Calculated properties

Within r2SCAN+rVV10, Hf$_{0.5}$Zr$_{0.5}$O$_2$, tetragonal, S.G. P42/nmc, 6.25% of cation sites occupied by Ce (epitaxially strained to the (111) plane of the polar phase at -1% biaxial strain, in its own lowest-energy orientation, single Hf$_{15}$Zr$_{15}$Ce$_2$O$_{64}$ SQS) is found to have an average Born effective charge of Ce of 5.38 e, an average Born effective charge of Hf of 5.35 e, an average Born effective charge of Zr of 5.44 e and an average Born effective charge of O of -2.70 e. Within LAK on r2SCAN geometries, an O atom (bonded to 2 In and 1 Ga at 1.83 to 2.21 Å) in low-density a-InGaZnO$_4$ model with ρ = 4.75 g·cm⁻³ (defect-free quenched configuration #8) (remark: such values missed their lab check; a learned potential made the glass) is found to have an oxygen-17 quadrupolar coupling C_Q of 4.69 MHz. an O vacancy with added NH near the interface of amorphous SiO2 on amorphous InGaZnO4 (model 2) (1.7 Å into the amorphous SiO2 from interface 1) was studied in DFT-HSE06 (remark: one site in one model; the passivant doesn't stay bonded at the defect), where its total spin magnetisation in charge state +4 equals 0.00 μB. Within optB88-vdW//rev-vdW-DF2, the reaction Ir(acac)3* + H* → Ir(acac)2* + Hacac* on Si-terminated IrSi(011) (axes b < a < c) (Hacac: acetylacetone (enol), acac: acetylacetonate) (remark: this method puts whole depositions too far uphill) is found to have a reaction energy relative to isolated adsorbed species, without coadsorbate interactions of -2.76 eV. the gas-phase reaction Zr(NHMe)(NMe2)3 → Zr(NMe2)3 + NHMe was studied in PBE0-D3(BJ) (remark: not checked against measurements), where its reaction enthalpy for bond cleavage at 298 K equals 370.3 kJ mol⁻¹ and its entropy of reaction at 298 K and 1 bar equals 162 J/(mol K). Within ωB97M-V//ωB97X-D3(BJ), gaseous WCl4(OEt) (name: tetrachloro(ethoxo)tungsten) (remark: not checked against measurements) is found to have a first adiabatic ionization energy of 8.14 eV. Within ωB97M-V/SMD//B3LYP-D4, H$_2$PO$_4$⁻-promoted Si–O bond hydrolysis of the SiO$_2$ cluster model Si(OH)$_3$-OSiH$_3$ in water (3 extra explicit H2O, [etchant] = 1 M, associative pathway) (remark: this method missed its lab check) is found to have a gas-phase ΔE$_{el}$ part of the activation Gibbs energy at 25 °C of -39.3 kJ mol⁻¹, a continuum solvation contribution to the Gibbs energy of activation at 25 °C of 49.0 kJ mol⁻¹, a zero-point vibrational energy (ZPVE) contribution to the Gibbs energy of activation at 25 °C of -4.6 kJ mol⁻¹, a thermal enthalpy contribution to the Gibbs free energy of activation at 25 °C of 0.6 kJ mol⁻¹ and an entropic barrier −TΔS‡ at 25 °C of 51.5 kJ mol⁻¹. Within HSE06-D3(BJ)//r2SCAN+rVV10, the reaction O-H* + Hf(MeCp)2Me(OMe) → O-Hf(MeCp)2Me* + MeOH (Hf(MeCp)2Me(OMe) = methoxo(methyl)bis(methylcyclopentadienyl)hafnium) at a full inhibitor layer of trimethoxy(propyl)silane (bound by Si(nPr)(OMe)3 + H* → SiC5H13O2* + CH4O; 2.5 per nm²), less one molecule per cell, on amorphous HfO$_2$ surface bearing 6.7 OH groups per nm² (cell footprint 1.19 nm²) (remark: not checked against measurements; from a constrained structure, not a true saddle; one patch of a glass that a learned potential made; the products lie above the transition state) is found to have a transition-state level, with the zero of energy at the separated reactants of 0.56 eV and a transition-state energy difference between the inhibited and uninhibited surfaces (inhibited − uninhibited, each at its best site) of 1.40 eV. Within RPBE ΔSCF on r2SCAN+rVV10 geometries, a C atom (bonded to 3 H and C; one of 2 alike) of intact adsorbed HNEt2 on bare RuAl(110) (coverage 1.00 per nm²) (remark: its lab check passed, but had no case like this) is found to have a C 1s core-level binding energy relative to E$_F$ (calibrated against one experimental peak) of 284.93 eV. Mg on Si's site next to interstitial H in alpha-quartz SiO2 [P3221] (net spin 0 μB at charge +1 and 1 μB at charge 0, in a metastable form at charge 0) was studied in DFT-HSE06 (remark: it has rearranged away from the named sites; a lower electronic state was found; such values missed their lab check), where its structural relaxation energy of the q = +1 state from the atomic positions of the q = 0 state equals 2.85 eV and its structural relaxation energy of the q = 0 state from the atomic positions of the q = +1 state equals 4.86 eV. Within optB88-vdW//rev-vdW-DF2, HCl* + O* → OH* + Cl* on CoSi$_2$ (111), Si-terminated surface (remark: the same calculation in rev-vdW-DF2 missed its lab check) is found to have an activation energy E$_a$ (reference: reactants adsorbed separately) of 0.04 eV. SrPdSi [#198] (geometry optimized at the r²SCAN level) was studied in DFT-r2SCAN, where its G/A (ballistic) across (001) equals 0.173 ×10¹⁵ S/m², its G/A (ballistic) across (110) equals 0.184 ×10¹⁵ S/m² and its G/A (ballistic) across (111) equals 0.190 ×10¹⁵ S/m². Within HSE06 at r2SCAN's lattice, the carbon–zinc complex (C$_\text{Si}$–Zn$_\text{Si}$) in Si (charge -1, Cs but nearly C3v symmetry, local vibrational mode: the 3rd highest of 3) is found to have a harmonic wavenumber for a supercell of 64 lattice sites with single-k-point sampling of 547 cm^-1. Slip by 1/3[1-100] on (0001) in AlN [P63mc] (in the glide set, under 3% compressive strain along the plane's normal, counting the work against that constant stress) was studied in DFT-r2SCAN, where its slip vector magnitude equals 1.794 Å. Within DFT-r2SCAN, an O atom (bonded to 1 In and 2 Ga; 2.50 Å from the defect) at interstitial H (charge -1; as H on metal; nearest metals Ga at 1.5 Å, Ga at 2.7 Å, In at 2.8 Å, Ga at 3.0 Å and Ga at 3.0 Å) in amorphous In-Ga-Zn-O (In:Ga:Zn = 1:2:1) (remark: such values missed their lab check; a learned potential made the glass; usually not the lowest form at this charge; includes a lasting rearrangement of the glass) is found to have an oxygen-17 quadrupolar coupling C_Q of 5.51 MHz and an asymmetry η$_Q$ of the quadrupole coupling tensor of 0.33. Within r2SCAN+rVV10, antipolar orthorhombic (Pbca) ZrO2 with Sc on 6.25% of the cation sites and compensating vacancies on 1.56% of the O sites (clamped to the polar phase's (111) plane at +1% biaxial strain, in its own lowest orientation, one quasi-random Zr30Sc2O63 cell) is found to have a Sc effective coordination number of 6.3, an average bond distance of Sc to its bonded neighbors of 2.153 Å, a Zr effective coordination number of 6.7, an average bond distance of Zr to its bonded neighbors of 2.153 Å, an O effective coordination number of 3.4 and an average bond distance of O to its bonded neighbors of 2.152 Å. Within DFT-r2SCAN, a Zn atom (bonded to 4 O; 3.61 Å from the defect) at interstitial H (charge -1; as H on metal; nearest metals Zn at 1.7 Å, Zn at 1.8 Å, Zn at 2.6 Å, Zn at 3.3 Å and Zn at 3.3 Å) in amorphous ternary oxide containing gallium and zinc in a mole ratio of 1 to 5 (remark: not checked against measurements; a learned potential made the glass; usually not the lowest form at this charge; without the cell's charged background, about 0.2 eV higher per unit of positive charge; with the core hole its sign may differ) is found to have a Zn 1s XPS binding energy shift (initial-state approximation) referenced to the mean of all Zn sites in the defect-free film of 0.16 eV and a Zn 1s binding energy shift in the initial-state approximation, relative to the same atom without the defect of -0.02 eV. dissociative electron ionisation of an isolated RuCl2Br molecule into RuCl2⁺, atomic bromine and 2 outgoing electrons was studied in PBE0-D3(BJ)//ωB97X-D3(BJ) (remark: not checked against measurements), where its 0 K thermochemical threshold energy equals 11.64 eV. The reaction Mo(C6H6)2 → Mo(C6H6)* + C6H6 at a full inhibitor layer of acetylacetone (enol) (bound by Hacac + OH* → C5H7O2* + H2O; 3.6 per nm²), less one molecule per cell, on amorphous Al$_2$O$_3$ surface bearing 7.2 OH groups per nm² (1.11 nm² periodic slab, gas held at 10 Pa) was studied in transition-state theory on rev-vdW-DF2//r2SCAN+rVV10 (remark: not checked against measurements; a lower path may exist; from a constrained structure, not a true saddle; one patch of a glass that a learned potential made; the constraint may raise the top; the slab has a lower form; the true top may be higher; with estimated vibrations), where its log10 k$_{fwd}$ (k$_{fwd}$ in s⁻¹, adsorbed reactant) at 250 °C equals -10.3. Within rev-vdW-DF2, the band of the Si-H stretch of SiH bonded to three C (2 modes per cell) at the reacting site before the step H* + H* → H2(g) (at two neighbouring atoms of a step's edge (Si-H and Si-H); with very narrow terraces) on bilayer-stepped 4H-SiC(000$\bar{1}$) surface covered with adsorbed hydrogen (cell covering 2.6 square nanometres) (remark: not checked against measurements) is found to have an IR band intensity per simulation cell (electric field along the surface normal) of 11 km/mol. Within r2SCAN+rVV10 + harmonic transition-state theory on rescaled rev-vdW-DF2 geometries and vibrations, outward Cl diffusion at Al-terminated θ-CuAl$_2$(001) (1.4 Cl atoms/nm², from the lowest-energy site at a depth of 2.15–4.3 Å to the lowest-energy site within 2.15 Å below the surface) (remark: not checked against measurements; metastable, as a structure with a displaced host atom lies lower) is found to have a base-10 logarithm of the rate constant in s⁻¹ at 200 °C of 5.6, a base-10 logarithm of the rate constant in s⁻¹ at 300 °C of 6.9 and a base-10 logarithm of the rate constant in s⁻¹ at 400 °C of 7.7. Within PBE0-D3(BJ), the gas-phase reaction Zn(iPr-amd)(C2H5) → ZnH(iPr-amd) + C2H4 (iPr-amd: N,N'-diisopropylacetamidinate) (remark: not checked against measurements) is found to have a molar reaction enthalpy at 298 K of 112.8 kJ mol⁻¹ and an entropy of reaction at 298 K and 1 bar of 152 J/(mol K). C [#194] (graphitic phase, sheared on the (0001) plane in the [2$\bar{1}$$\bar{1}$0] direction, remaining stresses zero) was studied in r2SCAN+rVV10, where its relative volume change at 10.9% shear strain equals 0.5 %, its relative volume change at 11.4% shear strain equals 0.6 %, its relative volume change at 12.2% shear strain equals 0.6 %, its relative volume change at 14% shear strain equals 0.7 % and its relative volume change at 17.5% shear strain equals 0.9 %. Within ωB97X-D3(BJ), gaseous Mg(NMe2) (name: (dimethylamido)magnesium) is found to have a Hirshfeld atomic charge of Mg of 0.39 e, a dimethylamido ligand charge (Hirshfeld) of -0.39 e, an unpaired spin population on magnesium from Hirshfeld analysis of 0.93 and a Hirshfeld ρ$_{spin}$(NMe₂) of 0.07. Within DFT-r2SCAN, an O atom (bonded to 3 Ga; 2.98 Å from the defect) at an O vacancy (charge 0; the missing O was bonded to 4 Ga; nearest metals Ga at 1.5 Å, Ga at 1.8 Å, Ga at 2.3 Å, Ga at 2.3 Å and Ga at 3.4 Å) in amorphous form of Ga$_2$O$_3$ (remark: such values missed their lab check; a learned potential made the glass) is found to have an oxygen-17 quadrupolar coupling C_Q of 5.48 MHz and an asymmetry η$_Q$ of the quadrupole coupling tensor of 0.20. SiCl adsorbed on Si-terminated ZrSi2(021) (axes c < a < b) was studied in rev-vdW-DF2, where its Bader charge on the adsorbate (net) equals -0.30 e, its adsorption-induced work function change at a coverage of one adsorbate per 0.92 nm² equals 0.14 eV and its maximum harmonic vibrational wavenumber of the adsorbate equals 501 cm^-1. wurtzite ZnO with 8.33% Na and 8.33% Y on the cation sublattice (single-domain, fully relaxed Zn$_{40}$Na$_4$Y$_4$O$_{48}$ supercell, one special quasi-random structure) was studied in DFT-r2SCAN (remark: not checked against measurements), where its e33 piezoelectric coefficient equals 1.54 C/m², its e31 piezoelectric coefficient equals -0.71 C/m², its e15 piezoelectric coefficient equals -0.50 C/m² and its piezoelectric stress constant e$_{31}$,f of a clamped thin film equals -1.68 C/m². Hf_W in free-standing monolayer 2H-WS$_2$ was studied in rev-vdW-DF2 (remark: not checked against measurements), where its formation energy of the neutral defect relative to bulk hcp Hf and bulk bcc W equals -0.35 eV. The reaction O-H* + Hf(NO3)4 → O-Hf(NO3)3* + HNO3 on OH-covered Cu$_2$O(100) (5.6 bridging OH per nm²), a model for native Cu oxide (cell footprint 1.43 nm²) was studied in rev-vdW-DF2//r2SCAN+rVV10 (remark: r2SCAN+rVV10 missed its lab check on barriers), where its ΔE‡ (from the adsorbed state) equals 0.46 eV and its transition-state level, with the zero of energy at the separated reactants equals -0.97 eV. tetragonal (P42/nmc) Hf0.5Zr0.5O2 with Y on 6.25% of the cation sites and compensating vacancies on 1.56% of the O sites (clamped to the polar phase's (001) plane at +2% biaxial strain, in its own lowest orientation, one quasi-random Hf15Zr15Y2O63 cell) was studied in HSE06 on r2SCAN+rVV10 geometries (remark: not checked against measurements; the tetragonal cell is distorted, and is tetragonal only on average), where its computed band gap E$_g$ (counting any defect levels) equals 5.65 eV. A selenium dopant on a nitrogen site (Se$_\text{N}$) in β-Si$_3$N$_4$ (N 2c site on the threefold axis, +1 charge state, free-carrier scattering neglected, defect concentration 1 × 10²⁰ cm⁻³, directionally averaged) was studied in r2SCAN + T-matrix and Boltzmann transport (remark: this method missed its lab check on dopants that give free carriers; this method makes the pure crystal's conductivity far too high), where its κ$_{lat}$ at room temperature with the defects modeled as pure mass disorder equals 110 W/(m K). Within RPBE//rev-vdW-DF2, the reaction CH3NH2* → CH3* + NH2* on Mo(321) (remark: not checked against measurements) is found to have a reaction energy relative to isolated adsorbed species, without coadsorbate interactions of -1.66 eV.